Relaxed structures from a DFT study of Ge on Zn's site in ZnTe (F-43m)

They can include metastable forms and reference structures, such as a clean host or a free molecule. Learned potentials proposed many of the starting structures, and made any amorphous part.

A periodic cell (GeTe128Zn127, charge +2), relaxed in HSE06:
256
Lattice="-12.2927 12.2927 12.2927 12.2927 -12.2927 12.2927 12.2927 12.2927 -12.2927" pbc="T T T"
Zn 12.206 9.171 -9.171
Zn 9.171 12.207 -9.172
Te 7.675 7.676 -7.676
Te 13.831 7.698 -7.697
Te 10.752 10.753 -7.651
Te 7.697 13.832 -7.698
Zn 6.136 6.136 -6.136
Zn 12.283 6.147 -6.147
Zn 9.196 9.196 -6.116
Zn 6.147 12.284 -6.147
Te 7.678 4.605 -4.605
Te 13.828 4.617 -4.617
Te 4.604 7.678 -4.605
Te 10.755 7.678 -4.603
Te 7.678 10.756 -4.603
Te 4.617 13.829 -4.617
Zn 6.157 3.066 -3.066
Zn 12.291 3.078 -3.078
Zn 18.409 3.097 -3.096
Zn 9.215 6.14 -3.066
Zn 3.066 6.158 -3.066
Zn 15.358 6.154 -3.077
Zn 6.139 9.216 -3.066
Zn 12.287 9.216 -3.061
Zn 3.078 12.292 -3.078
Zn 9.216 12.288 -3.061
Zn 6.153 15.359 -3.077
Zn 3.096 18.409 -3.096
Te 1.522 1.522 -1.522
Te 7.696 1.538 -1.538
Te 13.824 1.54 -1.539
Te 19.943 1.54 -1.54
Te 4.595 4.595 -1.539
Te 10.758 4.61 -1.537
Te 16.895 4.615 -1.537
Te 1.537 7.696 -1.538
Te 7.675 7.676 -1.536
Te 13.829 7.683 -1.534
Te 4.61 10.759 -1.537
Te 10.753 10.754 -1.532
Te 1.539 13.825 -1.539
Te 7.682 13.83 -1.534
Te 4.614 16.896 -1.537
Te 1.54 19.944 -1.54
Ge 0 0 0
Zn 6.189 0 0
Zn 12.292 0 0
Zn 18.396 0 0
Zn 9.232 3.077 0.005
Zn 15.353 3.077 -0.005
Zn 6.145 6.146 0.009
Zn 12.292 6.146 0
Zn 0 6.19 0
Zn 3.076 9.232 0.005
Zn 9.214 9.215 0.001
Zn 0 12.293 0
Zn 6.146 12.293 0
Zn 3.077 15.353 -0.005
Zn 0 18.396 0
Zn 3.121 3.121 0.086
Te 1.522 -1.522 1.522
Te 7.696 -1.538 1.538
Te 13.824 -1.539 1.539
Te 19.943 -1.54 1.54
Te -1.522 1.522 1.522
Te 4.641 1.54 1.54
Te 10.761 1.54 1.539
Te 16.889 1.538 1.538
Te 1.54 4.642 1.54
Te 7.689 4.615 1.537
Te 13.827 4.61 1.537
Te -1.538 7.696 1.538
Te 4.614 7.69 1.537
Te 10.756 7.683 1.534
Te 1.539 10.761 1.539
Te 7.682 10.756 1.534
Te -1.54 13.825 1.539
Te 4.61 13.827 1.537
Te 1.537 16.89 1.538
Te -1.54 19.944 1.54
Zn 6.158 -3.066 3.066
Zn 12.291 -3.078 3.078
Zn 18.409 -3.096 3.096
Zn 9.232 0.005 3.077
Zn 15.353 -0.005 3.077
Zn 3.12 0.086 3.121
Zn 0.085 3.121 3.121
Zn 6.176 3.097 3.096
Zn 12.294 3.078 3.078
Zn 18.427 3.066 3.066
Zn 15.369 6.14 3.066
Zn -3.066 6.158 3.066
Zn 3.096 6.177 3.096
Zn 9.227 6.153 3.077
Zn 0.005 9.232 3.077
Zn 6.153 9.227 3.077
Zn 12.298 9.216 3.061
Zn -3.078 12.292 3.078
Zn 3.078 12.294 3.078
Zn 9.216 12.298 3.061
Zn -0.006 15.354 3.077
Zn 6.139 15.37 3.066
Zn -3.097 18.409 3.096
Zn 3.066 18.428 3.066
Te 7.678 -4.605 4.605
Te 13.828 -4.617 4.617
Te 4.595 -1.538 4.595
Te 10.758 -1.536 4.61
Te 16.895 -1.537 4.614
Te 1.54 1.54 4.642
Te 7.689 1.537 4.614
Te 13.827 1.537 4.61
Te -1.539 4.595 4.595
Te 4.617 4.617 4.617
Te 10.756 4.617 4.617
Te 16.907 4.605 4.605
Te -4.605 7.678 4.605
Te 1.537 7.69 4.614
Te 7.688 7.688 4.615
Te 13.829 7.678 4.603
Te -1.537 10.759 4.61
Te 4.617 10.757 4.617
Te 10.755 10.755 4.597
Te -4.617 13.829 4.617
Te 1.536 13.827 4.61
Te 7.678 13.83 4.603
Te -1.537 16.896 4.614
Te 4.605 16.908 4.605
Zn 6.136 -6.136 6.136
Zn 12.283 -6.147 6.147
Zn 9.215 -3.065 6.14
Zn 6.145 0.01 6.145
Zn 12.292 0 6.146
Zn 15.369 3.066 6.14
Zn -6.136 6.136 6.136
Zn 0.009 6.146 6.145
Zn 12.302 6.147 6.147
Zn -3.066 9.216 6.139
Zn 9.226 9.227 6.135
Zn -6.148 12.284 6.147
Zn 0 12.293 6.146
Zn 6.147 12.302 6.147
Zn 3.065 15.37 6.14
Zn 3.066 -3.066 6.158
Zn 15.358 -3.077 6.153
Zn 0 0 6.189
Zn -3.066 3.066 6.158
Zn 3.096 3.097 6.176
Zn 9.227 3.077 6.153
Zn 6.156 6.157 6.157
Zn 3.077 9.227 6.153
Zn -3.077 15.359 6.153
Te 7.675 -7.675 7.676
Te 13.831 -7.697 7.698
Te 4.605 -4.605 7.678
Te 10.755 -4.603 7.678
Te 1.537 -1.538 7.696
Te 7.675 -1.536 7.676
Te 13.829 -1.534 7.683
Te -1.538 1.538 7.696
Te 4.614 1.537 7.69
Te 10.756 1.534 7.683
Te -4.605 4.605 7.678
Te 1.537 4.615 7.69
Te 7.687 4.615 7.688
Te 13.829 4.603 7.678
Te -7.676 7.676 7.676
Te -1.536 7.676 7.676
Te 4.614 7.688 7.688
Te 10.754 7.698 7.697
Te -4.603 10.756 7.678
Te 1.534 10.756 7.683
Te 7.698 10.754 7.698
Te -7.698 13.832 7.698
Te -1.535 13.83 7.683
Te 4.603 13.83 7.678
Zn 12.206 -9.171 9.171
Zn 9.196 -6.116 9.196
Zn 6.139 -3.065 9.216
Zn 12.287 -3.06 9.216
Zn 3.076 0.005 9.232
Zn 9.214 0.002 9.215
Zn 0.005 3.077 9.232
Zn 6.153 3.077 9.227
Zn 12.298 3.061 9.216
Zn -3.066 6.14 9.216
Zn 9.226 6.135 9.227
Zn 3.077 6.153 9.227
Zn -6.117 9.196 9.196
Zn 0.001 9.215 9.215
Zn 6.135 9.227 9.227
Zn 12.379 9.171 9.171
Zn -9.172 12.207 9.171
Zn -3.061 12.288 9.216
Zn 3.06 12.298 9.216
Zn 9.171 12.379 9.172
Te 10.752 -7.65 10.753
Te 7.678 -4.603 10.756
Te 4.61 -1.536 10.758
Te 10.753 -1.532 10.753
Te 1.539 1.54 10.761
Te 7.682 1.535 10.756
Te -1.537 4.61 10.758
Te 4.617 4.617 10.757
Te 10.755 4.597 10.755
Te -4.603 7.678 10.756
Te 1.534 7.683 10.756
Te 7.697 7.698 10.754
Te -7.651 10.753 10.753
Te -1.532 10.754 10.753
Te 4.596 10.755 10.755
Te 10.771 10.771 10.771
Zn 9.17 -9.17 12.206
Zn -9.171 9.171 12.207
Zn 6.147 -6.147 12.283
Zn 3.078 -3.078 12.291
Zn 9.216 -3.06 12.287
Zn 0 0 12.293
Zn 6.146 0 12.293
Zn -3.078 3.078 12.291
Zn 3.078 3.078 12.294
Zn 9.216 3.061 12.298
Zn -6.147 6.147 12.283
Zn 0 6.147 12.293
Zn 6.147 6.148 12.302
Zn -3.061 9.216 12.288
Zn 3.06 9.216 12.298
Zn 9.171 9.172 12.378
Te 7.697 -7.697 13.832
Te 4.617 -4.617 13.829
Te 1.539 -1.539 13.825
Te 7.682 -1.534 13.829
Te -1.54 1.54 13.825
Te 4.61 1.537 13.827
Te -4.617 4.617 13.829
Te 1.536 4.61 13.827
Te 7.678 4.603 13.83
Te -7.698 7.698 13.832
Te -1.534 7.683 13.829
Te 4.603 7.679 13.83
Zn 6.153 -3.077 15.358
Zn 3.076 -0.005 15.353
Zn -0.006 3.077 15.353
Zn 6.139 3.066 15.37
Zn 3.065 6.14 15.37
Zn -3.077 6.153 15.358
Te 4.614 -1.537 16.896
Te 1.537 1.538 16.889
Te -1.537 4.615 16.896
Te 4.605 4.605 16.907
Zn 3.096 -3.096 18.409
Zn 0 0 18.396
Zn -3.097 3.097 18.409
Zn 3.066 3.066 18.428
Te 1.54 -1.54 19.944
Te -1.54 1.54 19.944

A periodic cell (GeTe128Zn127, charge +1, net moment 1 μB), relaxed in HSE06:
256
Lattice="-12.2927 12.2927 12.2927 12.2927 -12.2927 12.2927 12.2927 12.2927 -12.2927" pbc="T T T"
Zn 12.294 9.226 -9.217
Zn 9.219 12.293 -9.22
Te 7.682 7.689 -7.682
Te 13.832 7.688 -7.682
Te 10.756 10.758 -7.683
Te 7.682 13.828 -7.683
Zn 6.147 6.156 -6.147
Zn 12.304 6.162 -6.134
Zn 9.222 9.225 -6.144
Zn 6.147 12.291 -6.147
Zn 9.216 15.36 -6.144
Zn 6.134 18.423 -6.134
Te 7.678 4.616 -4.603
Te 13.832 4.613 -4.606
Te 4.61 7.683 -4.61
Te 10.756 7.687 -4.607
Te 7.683 10.757 -4.61
Te 4.611 13.829 -4.611
Te 7.682 16.898 -4.607
Te 4.606 19.972 -4.606
Zn 6.148 3.072 -3.063
Zn 12.304 3.085 -3.057
Zn 18.443 3.074 -3.071
Zn 3.077 6.142 -3.077
Zn 9.224 6.154 -3.065
Zn 15.37 6.151 -3.068
Zn 6.15 9.219 -3.076
Zn 12.293 9.224 -3.07
Zn 3.081 12.288 -3.081
Zn 9.219 12.293 -3.073
Zn 6.145 15.362 -3.071
Zn 3.068 18.435 -3.068
Te 1.535 1.537 -1.535
Te 7.682 1.537 -1.53
Te 13.831 1.537 -1.533
Te 19.975 1.536 -1.536
Te 4.61 4.609 -1.536
Te 10.756 4.613 -1.532
Te 16.903 4.61 -1.536
Te 1.539 7.68 -1.54
Te 7.683 7.685 -1.535
Te 13.829 7.684 -1.535
Te 4.613 10.756 -1.539
Te 10.755 10.757 -1.536
Te 1.542 13.834 -1.543
Te 7.684 13.829 -1.536
Te 4.61 16.902 -1.536
Te 1.535 19.977 -1.536
Zn -0.002 -0.001 0.001
Zn 6.144 -0.002 0.006
Zn 12.294 0.003 0.006
Zn 18.439 0.002 0.001
Zn 3.075 3.07 0
Zn 9.221 3.075 0.006
Zn 15.368 3.074 0.004
Zn 21.514 3.068 -0.002
Zn 0.011 6.132 -0.011
Zn 6.15 6.144 0
Zn 12.293 6.149 0.004
Zn 18.44 6.137 0.001
Zn 3.088 9.208 -0.011
Zn 9.22 9.221 0.001
Zn 15.356 9.221 0.002
Zn 0.04 12.252 -0.04
Zn 6.152 12.291 -0.002
Zn 12.286 12.295 -0.002
Zn 3.082 15.365 0.002
Zn 9.218 15.365 0.001
Zn -0.002 18.449 0.002
Zn 6.145 18.437 0.005
Zn 3.07 21.512 0.004
Te 1.536 -1.535 1.537
Te 7.683 -1.536 1.538
Te 13.829 -1.536 1.537
Te 19.975 -1.535 1.537
Te -1.537 1.535 1.537
Te 4.609 1.537 1.538
Te 10.755 1.537 1.538
Te 16.902 1.536 1.537
Te 1.538 4.607 1.537
Te 7.683 4.61 1.538
Te 13.827 4.608 1.537
Te 19.974 4.604 1.536
Te -1.536 7.667 1.535
Te 4.613 7.681 1.537
Te 10.755 7.683 1.537
Te 16.895 7.676 1.533
Te 1.552 10.755 1.535
Te 7.684 10.756 1.537
Te 13.823 10.755 1.536
Te 4.616 13.831 1.536
Te -1.483 13.885 1.483
Te 1.543 16.91 1.533
Te -1.536 19.982 1.536
Zn 0.04 9.178 3.032
Zn 6.147 -3.071 3.075
Zn 12.291 -3.072 3.072
Zn 18.437 -3.067 3.071
Zn 3.073 0.001 3.073
Zn 9.219 0.001 3.073
Zn 15.365 0 3.073
Zn 0.001 3.068 3.071
Zn 6.146 3.073 3.072
Zn 12.291 3.072 3.074
Zn 18.436 3.067 3.076
Zn -3.074 6.124 3.074
Zn 3.08 6.139 3.068
Zn 9.219 6.147 3.073
Zn 15.357 6.138 3.079
Zn 6.152 9.218 3.071
Zn 12.286 9.218 3.076
Ge -3.074 12.293 3.076
Zn 3.095 12.293 3.074
Zn 9.219 12.293 3.073
Zn 0.042 15.408 3.115
Zn 6.152 15.368 3.076
Zn 3.081 18.448 3.079
Zn -3.073 18.461 3.074
Te 7.684 -4.609 4.609
Te 13.827 -4.608 4.61
Te 4.61 -1.535 4.609
Te 10.756 -1.536 4.608
Te 16.902 -1.536 4.609
Te 1.536 1.536 4.609
Te 7.682 1.537 4.608
Te 13.829 1.536 4.608
Te -1.537 4.603 4.611
Te 4.61 4.609 4.61
Te 10.755 4.61 4.609
Te 16.899 4.606 4.61
Te -4.613 7.666 4.613
Te 1.542 7.677 4.614
Te 7.683 7.684 4.609
Te 13.825 7.68 4.61
Te 4.615 10.756 4.611
Te 10.754 10.757 4.61
Te 1.553 13.832 4.613
Te 7.684 13.83 4.61
Te -1.534 16.919 4.613
Te 4.614 16.906 4.61
Te -1.483 10.701 4.667
Te -4.666 13.885 4.667
Zn 6.151 -6.143 6.147
Zn 3.076 -3.068 6.148
Zn 9.222 -3.074 6.14
Zn 15.368 -3.074 6.142
Zn -0.001 0.002 6.146
Zn 6.144 0.003 6.141
Zn 12.294 -0.002 6.14
Zn 3.07 3.074 6.142
Zn 9.216 3.076 6.14
Zn 15.363 3.069 6.147
Zn -0.003 6.137 6.145
Zn 6.145 6.15 6.142
Zn 12.287 6.144 6.147
Zn 3.082 9.222 6.145
Zn 9.217 9.221 6.145
Zn 6.152 12.296 6.148
Zn 12.286 12.291 6.148
Zn -3.116 9.176 6.189
Zn 15.35 9.208 6.158
Zn -6.189 12.25 6.189
Zn 0.042 12.336 6.189
Zn -3.032 15.408 6.188
Zn 3.089 15.379 6.159
Te 7.683 -7.684 7.682
Te 13.828 -7.684 7.682
Te 4.611 -4.608 7.683
Te 10.756 -4.612 7.679
Te 1.535 -1.536 7.682
Te 7.682 -1.537 7.677
Te 13.831 -1.536 7.679
Te -1.538 1.536 7.683
Te 4.606 1.537 7.679
Te 10.756 1.538 7.677
Te 1.535 4.61 7.682
Te 7.682 4.613 7.679
Te 13.828 4.609 7.682
Te -1.533 7.676 7.69
Te 4.609 7.684 7.682
Te 10.755 7.685 7.681
Te -4.613 10.753 7.7
Te 1.542 10.752 7.69
Te 7.683 10.757 7.683
Te 13.825 10.756 7.686
Te -7.69 13.833 7.69
Te -1.535 13.832 7.7
Te 4.613 13.83 7.686
Zn 9.225 -6.154 9.212
Zn 6.148 -3.071 9.211
Zn 12.304 -3.084 9.204
Zn 3.065 0.006 9.212
Zn 9.22 0.001 9.198
Zn -0.005 3.074 9.217
Zn 6.133 3.086 9.204
Zn 12.291 3.072 9.21
Zn -3.079 6.138 9.228
Zn 3.068 6.151 9.215
Zn 9.213 6.155 9.212
Zn -6.158 9.208 9.235
Zn -0.002 9.221 9.229
Zn 6.145 9.224 9.217
Zn 12.288 9.219 9.222
Zn -9.228 12.288 9.228
Zn -3.074 12.292 9.241
Zn 3.08 12.298 9.228
Zn 9.219 12.293 9.22
Te 7.678 -4.616 10.75
Te 4.603 -1.541 10.75
Te 10.757 -1.538 10.741
Te 7.68 1.539 10.74
Te 10.76 4.616 10.75
Te 10.756 -7.686 10.754
Te 1.532 1.537 10.754
Te -1.537 4.608 10.758
Te 4.606 4.614 10.753
Te -4.61 7.681 10.761
Te 1.535 7.684 10.757
Te 7.682 7.687 10.754
Te -7.686 10.756 10.76
Te -1.536 10.755 10.763
Te 4.61 10.757 10.758
Te 10.755 10.758 10.757
Zn 9.26 -3.113 12.252
Zn 6.104 0.043 12.251
Zn 3.057 3.085 12.281
Zn 9.176 3.116 12.251
Zn -0.005 6.149 12.292
Zn 6.134 6.162 12.281
Zn -3.076 9.218 12.299
Zn 3.07 9.224 12.292
Zn 9.216 9.226 12.291
Te 7.626 -1.591 13.775
Te -1.538 1.537 13.829
Te 4.593 1.539 13.827
Te -4.609 4.61 13.83
Te 1.532 4.613 13.829
Te 7.68 4.626 13.828
Te -7.682 7.685 13.83
Te -1.537 7.684 13.83
Te 4.607 7.687 13.829
Zn 6.104 3.115 15.324
Zn 6.104 -3.115 15.408
Zn 3.051 0 15.366
Zn -0.006 3.075 15.364
Zn -3.073 6.147 15.366
Zn 3.065 6.154 15.361
Te 4.593 -1.54 16.905
Te 1.53 1.537 16.903
Te -1.538 4.61 16.902
Te 4.603 4.616 16.907
Zn -3.072 3.073 18.438
Zn 3.063 3.072 18.438
Zn 0 6.144 18.435
Te -1.538 1.537 19.976
Zn 0 3.069 21.51

A periodic cell (GeTe128Zn127), relaxed in r2SCAN:
256
Lattice="-12.2286 12.2286 12.2286 12.2286 -12.2286 12.2286 12.2286 12.2286 -12.2286" pbc="T T T"
Zn 12.227 9.171 -9.164
Zn 9.176 12.243 -9.159
Te 7.646 7.644 -7.644
Te 13.76 7.644 -7.642
Te 10.701 10.703 -7.642
Te 7.642 13.767 -7.637
Zn 12.23 6.116 -6.113
Zn 9.172 9.173 -6.113
Zn 6.117 12.229 -6.113
Te 7.643 4.586 -4.585
Te 13.758 4.588 -4.585
Te 4.587 7.642 -4.587
Te 10.7 7.643 -4.587
Te 7.645 10.7 -4.585
Te 13.753 10.696 -4.587
Te 4.589 13.757 -4.585
Zn 12.227 3.058 -3.059
Zn 18.342 3.064 -3.058
Zn 9.17 6.114 -3.059
Zn 15.286 6.118 -3.057
Zn 6.115 9.17 -3.059
Zn 12.227 9.17 -3.056
Zn 3.06 12.227 -3.06
Zn 9.175 12.229 -3.057
Zn 6.121 15.285 -3.058
Te 7.645 1.533 -1.532
Te 13.757 1.531 -1.53
Te 19.872 1.533 -1.531
Te 4.59 4.588 -1.532
Te 10.702 4.588 -1.53
Te 16.814 4.59 -1.529
Te 1.53 7.642 -1.532
Te 7.645 7.645 -1.53
Te 13.759 7.646 -1.528
Te 4.588 10.7 -1.53
Te 10.703 10.702 -1.528
Te 1.532 13.756 -1.529
Te 7.647 13.757 -1.529
Te 4.59 16.815 -1.53
Te 1.61 19.84 -1.497
Zn 0.057 0.041 0.02
Zn 18.33 0.015 -0.005
Zn 3.057 3.055 -0.013
Zn 9.172 3.059 -0.004
Zn 15.28 3.066 0
Zn 0.001 6.115 -0.003
Zn 6.116 6.115 -0.004
Zn 12.23 6.117 -0.001
Zn 3.057 9.171 -0.004
Zn 9.174 9.173 -0.001
Zn 0.002 12.227 -0.001
Zn 6.122 12.223 -0.001
Zn 3.072 15.274 -0.005
Zn 0.078 18.288 0.056
Te 1.534 -1.523 1.544
Te 13.757 -1.528 1.526
Te -1.527 1.533 1.528
Te 4.588 1.531 1.523
Te 10.7 1.528 1.524
Te 16.808 1.538 1.529
Te 1.528 4.583 1.521
Te 7.645 4.588 1.527
Te 13.757 4.593 1.531
Te -1.527 7.644 1.526
Te 4.585 7.643 1.524
Te 10.703 7.646 1.527
Te 1.529 10.7 1.526
Te 7.65 10.7 1.531
Te 4.595 13.751 1.529
Te -1.521 19.879 1.519
Te 19.822 -1.499 1.577
Te 1.559 16.766 1.577
Zn 9.172 -0.005 3.049
Zn 3.052 6.115 3.048
Zn 6.121 -3.057 3.058
Zn 12.23 -3.059 3.056
Zn 18.317 -3.065 3.083
Zn 3.068 0.011 3.064
Zn 15.284 0 3.054
Zn 0 3.064 3.058
Zn 6.114 3.057 3.051
Zn 12.229 3.056 3.05
Zn 18.343 3.063 3.057
Zn -3.057 6.118 3.055
Zn 9.175 6.119 3.05
Zn 15.286 6.127 3.059
Zn -0.002 9.173 3.056
Zn 6.113 9.172 3.05
Zn 12.228 9.171 3.064
Zn 3.057 12.227 3.054
Zn 9.184 12.229 3.059
Zn -0.008 15.26 3.083
Zn 6.12 15.286 3.057
Zn -3.055 18.346 3.054
Zn 3.072 18.347 3.069
Te 7.647 -4.586 4.586
Te 13.758 -4.587 4.584
Te 4.589 -1.529 4.585
Te 10.701 -1.528 4.583
Te 16.801 -1.524 4.599
Te 1.528 1.532 4.586
Te 7.642 1.522 4.576
Te 13.757 1.529 4.582
Te -1.529 4.59 4.586
Te 4.579 4.585 4.576
Te 10.702 4.586 4.581
Te 16.816 4.592 4.583
Te -4.584 7.646 4.581
Te 1.528 7.644 4.583
Te 7.643 7.645 4.581
Te 13.782 7.669 4.589
Te -1.529 10.702 4.584
Te 4.585 10.699 4.582
Te 10.726 10.725 4.589
Te 1.533 13.744 4.599
Te -4.581 13.762 4.58
Te 7.648 13.759 4.583
Te -1.528 16.818 4.585
Te 4.595 16.814 4.592
Zn 6.123 -6.114 6.12
Zn 3.06 -3.055 6.116
Zn 9.176 -3.057 6.114
Zn 15.278 -3.06 6.122
Zn 0.002 0.003 6.116
Zn 6.117 -0.002 6.114
Zn 12.231 -0.002 6.111
Zn 9.176 3.045 6.1
Zn -3.057 3.065 6.119
Zn 3.055 3.06 6.114
Zn 15.297 3.05 6.103
Zn -0.001 6.118 6.114
Zn 6.102 6.119 6.1
Zn 12.286 6.095 6.073
Zn -3.062 9.176 6.114
Zn 3.055 9.174 6.111
Zn 9.152 9.228 6.074
Zn -0.003 12.221 6.122
Zn 6.107 12.24 6.103
Zn -3.059 15.289 6.114
Zn 3.058 15.289 6.116
Zn -6.112 18.341 6.113
Te 4.588 -4.585 7.643
Te 10.703 -4.586 7.641
Te 7.645 -1.529 7.642
Te 13.753 -1.528 7.646
Te -1.528 1.531 7.642
Te 4.573 1.515 7.638
Te 10.701 1.528 7.64
Te 7.594 4.537 7.613
Te -4.588 4.593 7.643
Te 1.528 4.588 7.642
Te 13.763 4.57 7.637
Te -1.529 7.646 7.641
Te 4.584 7.644 7.639
Te 10.669 7.612 7.561
Te -4.59 10.703 7.64
Te 1.529 10.696 7.646
Te 7.627 10.706 7.637
Te -1.529 13.759 7.641
Te 4.586 13.761 7.643
Te 13.652 10.595 7.748
Zn 9.116 6.059 9.094
Zn 15.327 6.095 9.114
Zn 9.152 12.269 9.115
Zn 9.174 -6.114 9.17
Zn 15.286 -6.119 9.167
Zn 6.115 -3.056 9.173
Zn 12.227 -3.059 9.173
Zn 3.05 -0.007 9.174
Zn 9.173 -0.001 9.17
Zn 6.088 3.031 9.179
Zn 12.227 3.05 9.173
Zn 0.001 3.058 9.173
Zn -3.057 6.117 9.17
Zn 3.055 6.115 9.169
Zn -6.121 9.171 9.172
Zn -0.002 9.17 9.173
Zn 6.106 9.17 9.172
Zn -3.061 12.229 9.167
Zn 3.055 12.232 9.169
Zn -6.121 15.279 9.164
Ge 11.189 8.132 10.211
Te 10.703 -7.641 10.696
Te 7.645 -4.585 10.698
Te 4.587 -1.527 10.701
Te 10.7 -1.528 10.7
Te 1.53 1.53 10.701
Te 7.647 1.529 10.699
Te -1.528 4.588 10.698
Te 4.586 4.589 10.699
Te 10.708 4.596 10.692
Te -4.584 7.646 10.697
Te 1.529 7.643 10.7
Te 7.652 7.65 10.692
Te -7.646 10.725 10.674
Te -1.529 10.702 10.697
Te 4.584 10.703 10.699
Te 10.668 10.782 10.732
Te -10.676 13.754 10.674
Zn 9.175 -9.165 12.224
Zn 6.116 -6.11 12.228
Zn 3.057 -3.053 12.233
Zn 9.171 -3.056 12.229
Zn 0.004 0 12.233
Zn 6.117 0.001 12.23
Zn -3.054 3.059 12.228
Zn 3.057 3.06 12.23
Zn 9.174 3.061 12.226
Zn -6.107 6.119 12.224
Zn 0.001 6.113 12.229
Zn 6.117 6.117 12.226
Zn -9.131 9.228 12.248
Zn -3.056 9.173 12.226
Zn 3.055 9.173 12.227
Zn -6.117 12.229 12.216
Zn 0 12.229 12.225
Zn 9.115 9.248 12.284
Te 7.645 -7.642 13.755
Te 4.59 -4.583 13.755
Te 1.532 -1.525 13.761
Te 7.643 -1.529 13.757
Te -1.526 1.533 13.755
Te 4.591 1.534 13.752
Te 10.701 1.529 13.753
Te -4.585 4.588 13.755
Te 1.527 4.586 13.757
Te 7.648 4.591 13.752
Te -7.639 7.645 13.757
Te -1.528 7.645 13.755
Te 4.586 7.644 13.753
Te -4.588 10.7 13.75
Zn 6.108 -3.05 15.292
Zn 3.065 0.008 15.29
Zn 9.17 0.001 15.283
Zn 0.007 3.05 15.292
Zn 6.117 3.06 15.283
Zn -3.054 6.115 15.284
Zn 3.058 6.113 15.283
Te 4.585 -1.523 16.815
Te 1.534 1.528 16.815
Te -1.526 4.588 16.81
Te 4.591 4.591 16.809
Zn 6.112 -6.102 18.343
Zn 6.11 0.008 18.335
Zn -3.045 3.055 18.343
Zn 3.065 3.053 18.335
Zn 0.004 6.11 18.343
Zn 3.001 -2.95 18.399
Zn 0.107 -0.056 18.399
Te 4.583 -4.56 19.847
Te -1.503 1.525 19.847
Te 4.585 1.528 19.866
Te -4.579 4.583 19.872
Te 1.531 4.582 19.868
Zn 3.001 -0.056 21.293
Zn -0.001 3.05 21.401
